Simulation summary

formula, space group, system, theory, remark, result
orthorhombic Ba2ScGaO5 (barium scandium gallium oxide), "Imma, No. 74", "(011) facet, top layer half a plane of Sc, then O, from the bulk band edges", DFT (r2SCAN), -, E_vac − E_CBM 0.26 eV
perovskite-type LaRh3B (100) surface, -, "top layer LaRh, then Rh2B", DFT (r2SCAN), -, work function Φ 3.15 eV
Sc6Al2N, Fm-3m, "(110) surface, ending in Sc2Al2N over 4 Sc", DFT (r2SCAN), -, work function Φ 3.37 eV
rhombohedral Sc6TeO12, "R-3, No. 148", vacant tellurium site, r2SCAN with HSE06 band edges, further charges may be stable, 300 K emission peak width (FWHM) for capture of a CBM electron by the -5 charge state 0.68 eV
triclinic Bi4(P2Se6)3, "P-1, No. 2", "bromine on the selenium site, Wyckoff position 2i (0.17, 0.78, 0.3), at the chemical potential limit that most favours the defect", r2SCAN+rVV10 with HSE06 band edges, -, midgap formation energy 0.80 eV
monoclinic Hf2TiS6 (hafnium titanium sulfide), "C2/m, No. 12", niobium on the titanium site, r2SCAN+rVV10 with HSE06 band edges, -, number of unpaired electrons in the +1 charge state 0.00; number of unpaired electrons in the 0 charge state 1
trigonal Ag3Co(CN)6 (10-10) surface, "P-31m, No. 162", "top layer half a plane of Ag, then 2 N", DFT (r2SCAN), -, surface energy σ 0.24 J m-2
tetragonal Ti-Fe-Pt compound TiFePt2 (112) surface, "I4/mmm, No. 139", "top layer TiFePt2, then TiFePt2", DFT (r2SCAN), -, magnetic moment within the atomic spheres of the uppermost Ti atoms 0.37 μ_B; magnetic moment within the atomic spheres of the uppermost Fe atoms 3.30 μ_B
hexagonal K5AuP2 (potassium gold phosphide), "P63/mmc, No. 194", "(10-11) facet, top layer K, then K, K and KP, from the bulk band edges", hybrid DFT (HSE06), -, ionisation energy 1.97 eV
monoclinic Ag2MgSiSe3S, "Cm, No. 8", "nitrogen on the selenium site, 4b site (0.11, 0.23, 0.71), under growth conditions most favorable to the defect", r2SCAN with HSE06 band edges, -, midgap formation energy 2.46 eV
Ta6Zn7, R-3m, "(10-11) surface, ending in Ta over 2 Zn", DFT (r2SCAN), -, work function Φ 4.29 eV
monoclinic PdSO4 (11-1) surface, "C2/c, No. 15", "top layer O, then SO", DFT (r2SCAN), -, surface energy σ 0.56 J m-2
orthorhombic Ir2S3 (iridium sulfide), "Pbcn, No. 60", "selenium on the sulfur site, defect on 8d at 0.15, 0.11, 0.39, under the growth conditions where it forms most easily", r2SCAN with HSE06 band edges, -, midgap formation energy 0.24 eV
Sr6YGa(BO3)6, R-3, "(11-20) surface, ending in SrO over Sr, from the bulk band edges", DFT (r2SCAN), -, ionisation energy 4.34 eV
monoclinic ordered Sr0.2Ca0.8O, "C2/m, No. 12", "strontium on the calcium site, Wyckoff position 4i (0.4, 0, 0.6), at the chemical potential limit that most favours the defect", r2SCAN with HSE06 band edges, -, midgap formation energy 0.18 eV
tetragonal BeGeP2, "I-42d, No. 122", germanium on the phosphorus site, r2SCAN with HSE06 band edges, -, (0/+) thermodynamic transition level above the valence band edge 0.07 eV; donor ionization energy (0/+) 1.55 eV; acceptor ionization energy (−/0) 0.65 eV; (−/0) thermodynamic transition level below the conduction band edge 0.96 eV
alpha-NiMoO4 (11-1) surface, -, "top layer 2 O, then O, from the bulk band edges", hybrid DFT (HSE06), -, ionisation energy 7.75 eV
HgCd2SeS2, Cmc21, "S vacancy, in the growth that favours it most", r2SCAN+rVV10 with HSE06 band edges, further charges may be stable, defect formation energy at the valence band maximum (q = +2) 0.18 eV; defect formation energy at the valence band maximum (q = 0) 1.45 eV
TlThTe2Br, P21/m, -, r2SCAN+rVV10, -, enthalpy of formation -1.22 eV per atom
K2HgCl4·H2O, Pbam, "(101) surface, ending in K over KH, from the bulk band edges", DFT (r2SCAN), -, E_vac − E_CBM 3.30 eV
LaNiRhSbP, P4/nmm, "(001) surface, ending in La over Rh and, on the other side, ending in Sb over 2 Ni", DFT (r2SCAN), -, mean surface energy γ 1.49 J m-2; mean direction-averaged surface stress (tensile positive) -0.3 N/m
CaLa2O4, Pnma, "(100) surface, ending in half a plane of Ca over O, from the bulk band edges", hybrid DFT (HSE06), -, E_vac − E_CBM 0.27 eV
MgZnSe2, R3m, "interstitial Mg, in the growth that favours it most", r2SCAN+rVV10 with HSE06 band edges, further charges may be stable, defect formation energy at the valence band maximum (q = +2) -1.52 eV
Si3N4, -, "C migration by the vacancy mechanism, β-phase, on N's site, paired with a vacancy of N, charge 0", RPA+ on HSE06's orbitals, "In r2SCAN a form with the empty site further from the guest, or the host further rearranged, lies up to 0.4 eV below the lowest compact form; The program warned of excitonic_instability at the lowest form or on the highest hop, so an electronic state may not be the lowest; At the highest saddle the closed shell isn't the lowest electronic state; this method missed its lab check", E_m (at least along [0 0 1]) 5.16 eV
full-Heusler Ru2TiSi (110) surface, -, "top layer Ru2TiSi, then Ru2TiSi, from the bulk band edges", hybrid DFT (HSE06), -, ionisation energy 4.06 eV
diamond-cubic Ge, -, "Ar_i diffusion, charge state 0", DFT (r2SCAN), -, activation energy for 3D migration 1.26 eV
rutile SnO2, "P42/mnm, No. 136", complex formed by fluorine on the oxygen site and a vacant tin site, hybrid DFT (HSE06), F_O–v_Sn can rearrange into a lower defect; v_Sn can rearrange into a lower defect, pairing energy (positive if bound) for F_O^+ + Va_Sn^3- → (F_O–Va_Sn)^2- 2.49 eV
monoclinic VPS4 (11-1) surface, "C2/m, No. 12", "top layer S, then S, P and V, from the bulk band edges", hybrid DFT (HSE06), -, E_vac − E_CBM 4.84 eV
Nd3ReO7, Cmcm, "(101) surface, ending in half a plane of O over O and O", DFT (r2SCAN), -, "O surface-atom displacement along the outward normal, referenced to the slab center -0.26 Å"
monoclinic As2Se3, "P21/c, No. 14", "arsenic on the selenium site, reduced coordinates (0.13, 0.62, 0.6), position 4e", r2SCAN+rVV10 with HSE06 band edges, further charges may be stable, ZPL position for electron capture by a center of charge 0 1.04 eV; reorganisation energy λ for electron capture by a centre of charge 0 0.26 eV; avg. phonon energy (e⁻ capture at q = 0) 20 meV; Huang–Rhys factor (lower bound) for electron capture in the 0 charge state 13.2; classical barrier for nonradiative electron capture in the 0 charge state 0.57 eV; photoluminescence peak energy for radiative recombination of a conduction-band electron with the defect in charge state 0 0.78 eV
monoclinic MoSi2O6 (110) surface, "C2/c, No. 15", "top layer O, then MoO", r2SCAN+U, -, "O surface-atom displacement along the outward normal, referenced to the slab center 0.07 Å"
rhombohedral CuAu3Te2 (copper gold telluride), "R-3m, No. 166", "(0001) facet, top layer half a plane of Cu, then Te, from the bulk band edges", r2SCAN+rVV10, -, E_vac − E_CBM 4.01 eV